First-principles data

Compound	Space group	Theory	Remark	Formation energy [eV atom⁻¹]	measured
LaBiO2Se	P2_1/m	r²SCAN	-	-2.20	-
AgCuAlIn3	I2_12_12_1	HSE	-	-0.01	-
Ti2CoAl3	P4/mmm	GGA-PBEsol	-	-0.48	-
SrAgIBr5	P1	GGA-PBEsol	-	-0.99	-
AuZn5	P-62m	r²SCAN	-	-0.11	-
monoclinic AlNbO4	C2/m	LDA	doubtful: it includes the strain energy of another functional's geometry	-3.15	-
Mo2Ru3Ir2Rh	Amm2	WC	doubtful: it includes the strain energy of another functional's geometry	-0.24	-
Sr2Mn4PbGe3	Amm2	GGA-PBEsol	-	-0.17	-
ZrCoPtZn	F-43m	MS-B86bl	-	-0.65	-
CuAt	F-43m	PBEsol+SOC	-	0.22	-
La2Ru4ZnGe3	P-4m2	TPSS	doubtful: it includes the strain energy of another functional's geometry	-0.47	-
Mg6S2Te3Se	Cm	r²SCAN	-	-1.27	-
Li2YScSe4	P2/m	GGA-PBEsol	-	-1.66	-
PtPdAgSb	F-43m	vdW-DF3-opt2	-	-0.19	-
Na3AlP2	Ibam	HSE	-	-0.60	-
CaAu2Ga3	P6/mmm	r²SCAN	-	-0.44	-
BaGe2Sn3	P6/mmm	SevenNet-0 (machine-learned potential)	-	-0.26	-
In4Si3GeO14	Pm	GGA-PBEsol	-	-2.07	-
Sc4Nb4SnGe3	I4mm	r²SCAN	-	-0.65	-
Hg3Ga3Te2SeI3	P31m	MS-PBEl	doubtful: it includes the strain energy of another functional's geometry	-0.33	-
LaZnAsO	R-3m	HSE	-	-1.99	-
RhPt2Mg3	P4/mmm	MACE-MPA-0 (machine-learned potential)	-	-0.74	-
InGa4P3As2	I-4m2	LDA	-	-0.33	-
La2IrGaSb	P4/mmm	r²SCAN	-	-0.95	-
MgHfAgZn	F-43m	GGA-PBEsol	-	-0.13	-
cadmium germanium diarsenide	P-4m2	LAK	-	-0.10	CdGeAs2 (I-42d): formation enthalpy = -64.8 kJ/mol
Sc3Zr3Ru3CuPt2	Imm2	LDA	doubtful: it includes the strain energy of another functional's geometry	-0.71	-
TaRu2In	Fm-3m	RPA@r2SCAN	-	-0.42	-
HgZnSn2Bi4	I-4	r2SCAN+SOC	doubtful: it includes the strain energy of another functional's geometry	0.08	-
CaCu2SiP	I4mm	GGA-PBEsol	-	-0.59	-
GeSi11	P3m1	r²SCAN	-	0.02	-
SnWSSe3	P3m1	GGA-PBEsol	doubtful: it includes the strain energy of another functional's geometry	-0.27	-